formula	space group	functional	remark	excess enthalpy over a mechanical mixture of I4̄ KMgAsO₄ and I4̄ KZnAsO₄ [meV/atom]
K3MgZn2As3O12	C2	PBEsol+D3(BJ)	doubtful: it includes the strain energy of another functional's geometry	-1.309